| compound | space group | system | theory | percentage ratio of third-order to harmonic forces under classical thermal sampling | 4ph percentage of the scattering rate of heat-carrying modes | off-diagonal contribution to lattice thermal conductivity in percent |
|---|---|---|---|---|---|---|
| Ba3HfZr2O9 | P-3m1 | at 600 K | r2SCAN meta-GGA | 20 | 26 | 30 |
| SrGeF | R$\bar{3}$m, No. 166 | 300 K | r2SCAN meta-GGA | 19 | 6 | 3 |
| ordered W$_{0.25}$Mo$_{0.75}$Te$_{0.5}$Se$_{1.5}$ | P3m1, No. 156 | 600 K | r²SCAN+rVV10 | 18 | 4 | 0.00 |
| Ba2YAlO5 | P21/c | at 300 K | r2SCAN meta-GGA | 15 | 12 | 24 |